Simulation summary

WC predicts that Sc2Ru3Co (space group R-3m, No. 166) (+1% uniaxial strain along [0001]) has a net magnetization of 0.08 μB per atom.

HSEsol predicts that MgGa6Al (space group P4/mmm) (at 5 GPa) has a theoretical band gap of 0.00 eV.

GGA-PBEsol predicts that Co2Ni3Pd3 (space group P2/m) (-2% uniaxial strain along [010]) has a cell parameter a of 4.435 Å, a lattice parameter b of 2.561 Å, a length of lattice vector c of 8.624 Å, a ρ_calc of 10.61 g/cm^3, a mean nearest-neighbor separation of 2.515 Å and a minimum first-shell coordination distance d_min of Ni of 2.483 Å.

HSE predicts that BaSrMgH6 (space group P3m1, No. 156) has a formation energy of -0.49 eV/atom.

r2SCAN+SOC gives Li6TaBiO8 (space group Fmm2, No. 42) (-3% uniaxial strain along [010]) a strain-induced change in total energy of 4.216 meV per atom and a uniaxial stress σ (positive in tension) of -4.763 GPa.

optB88-vdW gives TaZnAl2 (space group P4/mmm) a DOS near EF (about ±0.2 eV) of 0.444 states/eV per atom and a ⟨vF⟩ of 5.978 10⁵ m/s.

GGA-PBEsol predicts that MgAgCd2Te4 (space group Ama2, No. 40) has a ΘD (elastic) of 134.2 K.

HSE predicts that TaNb3As4Se4 (space group C2) (at 10 GPa) has a theoretical band gap of 0.00 eV.